Simulation summary

amorphous SiO2 with 1.4 free OH per nm², etch step (*O)3SiF + HF(g) + H2O(g) → (*O)2SiF2 + *OH + H2O(g) (HF breaking the Si-O back bond, with H2O as the proton's relay), at the Si that starts bonded to F at 1.58, O at 1.62, O at 1.64 and O at 1.66 Å, whose 1.66 Å bond breaks, 1.45 nm² cell; transition-state theory on r2SCAN+rVV10 (remark: this method missed its lab check on barriers; a lower adsorbed state, with the proton already passed, may exist; one patch of a glass that a learned potential made; one site of one small amorphous model; the surface is metastable, as it has a lower form); log10 of the rate constant of crossing the barrier in s⁻¹ (from the adsorbed state, 25 °C): 6.2; log10 of the rate constant of crossing the barrier in s⁻¹ (from the adsorbed state, 250 °C): 8.7; log10 of the rate constant of crossing the barrier in s⁻¹ (from the adsorbed state, 600 °C): 10.0